r²SCAN, of the electrons alone, at long wavelengths gives PbSb₂Te₄ (space group R3̄m, rhombohedral) a birefringence of 0.945 and a refractive index of 5.620.
r²SCAN, of the electrons alone, at long wavelengths predicts that Na2TiS3 (space group C2/m) has a birefringence of 0.686 and a refractive index of 2.723.
r²SCAN, of the electrons alone, at long wavelengths gives KBeBO₃ (space group Cc, monoclinic) a birefringence of 0.060 and a refractive index of 1.517.
r²SCAN, of the electrons alone gives demicheleite-(Cl) (bismuth thiochloride) a birefringence of 0.454 and a refractive index of 2.591.